Computed values

[HSE03] (11-20) RuNiCu2 surface in R3m, rhombohedral, t_film = 3.9 Å (remark: doubtful: it includes the strain energy of another functional's geometry): surface energy = 1.64 J/m^2